First-principles data

compound, symmetry, case, functional, E_vac − E_F [eV], measured
K2In7, P-3m1, (21-30) surface, r2SCAN, 3.34, -
Sc2NiSi, P21/m, "(012)-oriented surface, spin polarisation off", r2SCAN, 3.42, -
AlB2-type scandium diboride, P6/mmm, (10-12)-oriented surface, r2SCAN, 3.87, "ScB2 (P6/mmm): work function 2.8 eV (Richardson value, stabilized emission, A = 4.6 A/cm2/K2, thermionic emission)"
ErPtSi, Pnma, (101)-oriented surface, r2SCAN, 3.14, -
Co2B (dicobalt boride), I4/mcm, (001)-oriented surface, r2SCAN, 5.15, -
La4In, I4/m, (121)-oriented surface, r2SCAN, 3.18, -
MnGe (manganese monogermanide), P63/mmc, (20-21)-oriented surface, r2SCAN, 4.41, -
La2GdO3, Immm, (001)-oriented surface, r2SCAN, 2.38, -
SrCu6As4, P-6m2, (11-21)-oriented surface, r2SCAN, 4.36, -
Li2PtIn8, P4/mmm, (113)-oriented surface, r2SCAN, 4.05, -
LaVGe3, P63/mmc, (21-30)-oriented surface, r2SCAN, 4.07, -
MgPd4H4, I4/m, (310)-oriented surface, r2SCAN, 4.47, -
Mn2Ga5, P4/mbm, (110)-oriented surface, r2SCAN, 4.41, -
MnAlB, Cmcm, (010)-oriented surface, r2SCAN, 3.82, -
LiSnS2, R-3m, (21-34)-oriented surface, r2SCAN+rVV10, 4.55, -
LaNiGa, P21/c, "(011)-oriented surface, spin polarisation off", r2SCAN, 2.64, -
ThNi2, Cmmm, "(101)-oriented surface, spin polarisation off", r2SCAN, 3.32, -
Li6PdZn2, R-3m, (12-32)-oriented surface, r2SCAN, 3.20, -
CaCu5-type lanthanum pentanickel, -, (30-31)-oriented surface, r2SCAN, 3.73, "LaNi5 (phase not stated): work function 3.47 eV (1200 to 1450 K, thermionic, at maximum emission current, thermionic emission)"
Ti3Bi, Cmcm, (010)-oriented surface, r2SCAN, 3.93, -
Ru2Si, Pnma, (010)-oriented surface, r2SCAN, 4.81, -
Rb3Ga2As2, Immm, (001)-oriented surface, r2SCAN, 1.24, -
MnFeGa, P63/mmc, (11-20)-oriented surface, r2SCAN, 4.66, -
TiAl3 (titanium trialuminide), I4/mmm, (114)-oriented surface, r2SCAN, 4.27, -